Calculated properties

When Cl on O's site in amorphous In-Ga oxide (In:Ga = 1:5) is calculated with HSE06 (remark: a learned potential made the glass; not checked against measurements), the site-to-site spread (1σ) in the reaction energy of filling V_O from ½Cl2 (empty q = 0, filled q = +1, EF at the CBM) is 0.45 eV.

We ran HSE06 on amorphous gallium zinc oxide (1:2 Ga:Zn) with one O replaced by F (remark: a learned potential made the glass; not checked against measurements) and found that its site-to-site spread (1σ) in the reaction energy of filling V_O from ½F2 (empty q = 0, filled q = +1, EF at the CBM) is 0.38 eV and its site-to-site spread (1σ) in the reaction energy of filling V_O from ½F2 (empty q = +2, filled q = +1, EF at the CBM) is 0.43 eV.

We ran HISS on Cl occupying the oxygen site in underdense a-InGaZnO4 (ρ = 5.24 g cm⁻³) (remark: a learned potential made the glass; not checked against measurements) and found that its site-to-site spread (1σ) in the reaction energy of filling V_O from ½Cl2 (empty q = +2, filled q = +1, EF at the CBM) is 0.39 eV.